Simulation summary

At the r²SCAN level, the Si_In–Al_In complex in bixbyite In2O3 in No. 206 (defect charge +1, sites: In (6 × O at 2.18 Å) and In (6 × O at 2.13–2.23 Å)) (remark: such values missed their lab check, which had only other elements) shows an initial-state ΔBE(In 3d) vs. defect-free crystal (single atom at r = 2.7 Å from defect center) of 0.31 eV, an initial-state ΔBE(In 3d) vs. defect-free crystal (single atom at r = 3.4 Å from defect center) of 0.48 eV, an initial-state ΔBE(In 3d) vs. defect-free crystal (single atom at r = 4.1 Å from defect center) of 0.48 eV, an initial-state In 3d BE shift vs. the perfect crystal (avg. of 2 atoms, 4.4 Å from defect center) of 0.28 eV, an initial-state ΔBE(In 3d) vs. defect-free crystal (single atom at r = 4.9 Å from defect center) of 0.63 eV and an initial-state ΔBE(In 3d) vs. defect-free crystal (single atom at r = 5.1 Å from defect center) of 0.23 eV.
At the r²SCAN level, the V_In–Si_Ga complex in InGaZnO4 in No. 10 (Ga/Zn row ordering, q = -2, In site with 6 In–O bonds of 2.15–2.21 Å) (remark: such values missed their lab check, which had only other elements) shows an initial-state ΔBE(In 3d) vs. defect-free crystal (single atom at r = 2.8 Å from defect center) of -0.73 eV, an initial-state ΔBE(In 3d) vs. defect-free crystal (single atom at r = 3.6 Å from defect center) of -0.95 eV, an initial-state ΔBE(In 3d) vs. defect-free crystal (single atom at r = 4.2 Å from defect center) of -0.83 eV, an initial-state ΔBE(In 3d) vs. defect-free crystal (single atom at r = 4.3 Å from defect center) of -0.95 eV, an initial-state ΔBE(Zn 2p) vs. defect-free crystal (single atom at r = 4.4 Å from defect center) of -0.17 eV and an initial-state ΔBE(Ga 2p) vs. defect-free crystal (single atom at r = 4.4 Å from defect center) of -0.10 eV.